DFT results

[PBEsol+DMFT] BaRh2GeAs (space group Fmm2): maximum PM-phase persistent d-shell moment = 0.040 Bohr magnetons, maximum instantaneous local moment of a d shell = 1.190 Bohr magnetons, mass enhancement factor = 1.054